Si dangling bond backed by Si_2O, with added SH, in the interface region of HfSiO4 on a Si(001) substrate, 0.6 Å into the Si from interface 2, the lower (001) face of Si against HfSiO4 by HSE06 (remark: one site in one model; the site was built around H, so may be tight; a lower structure may be missing; not checked against measurements) → binding energy (positive if bound) relative to a free SH radical (charge 0 before and after) 2.68 eV, binding energy (positive if bound) relative to a free SH radical (Fermi level at the VBM of Si) 2.31 eV, binding energy (positive if bound) relative to a free SH radical (Fermi level at mid-gap of Si) 2.68 eV, binding energy (positive if bound) relative to a free SH radical (Fermi level at the CBM of Si) 2.68 eV
an O vacancy with added SH near the interface of amorphous SiO2 on amorphous InGaZnO4, 0.8 Å into the amorphous InGaZnO4 from interface 1 by HISS (remark: one site in one model; a lower structure may be missing; the passivant doesn't stay bonded at the defect; includes a wider rearrangement of the stack; an unsure charge correction; not checked against measurements) → binding energy (positive if bound) relative to a free SH radical (Fermi level at the VBM of amorphous InGaZnO4) 11.20 eV, binding energy (positive if bound) relative to a free SH radical (Fermi level at mid-gap of amorphous InGaZnO4) 4.21 eV
As dangling bond (backed by two Ga) with added SH near the interface of Al2O3 on As-terminated GaAs(001), 0.7 Å into the GaAs from interface 1, the upper As-terminated (001) face of GaAs against Al2O3 by HSE06 (remark: one site in one model; the site was built around H, so may be tight; a lower structure may be missing; the passivant doesn't stay bonded at the defect; the defect moves or rebonds away from this site; not checked against measurements) → binding energy (positive if bound) relative to a free SH radical (charge 0 before and after) 2.54 eV, binding energy (positive if bound) relative to a free SH radical (Fermi level at the VBM of GaAs) 1.48 eV, binding energy (positive if bound) relative to a free SH radical (Fermi level at mid-gap of GaAs) 2.11 eV, binding energy (positive if bound) relative to a free SH radical (Fermi level at the CBM of GaAs) 1.96 eV
As dangling bond (backed by one As, one Ga and one In) with added SH near the interface of Al2O3 on As-terminated In0.5Ga0.5As(001), 0.9 Å into the In0.5Ga0.5As from interface 1, the upper As-terminated (001) face of In0.5Ga0.5As against Al2O3 by r2SCAN (remark: one site in one model; the site was built around H, so may be tight; a lower structure may be missing; the passivant also bonds to other atoms; not checked against measurements) → binding energy (positive if bound) relative to a free SH radical (Fermi level at the VBM of In0.5Ga0.5As) 2.18 eV, binding energy (positive if bound) relative to a free SH radical (Fermi level at mid-gap of In0.5Ga0.5As) 2.08 eV, binding energy (positive if bound) relative to a free SH radical (Fermi level at the CBM of In0.5Ga0.5As) 1.98 eV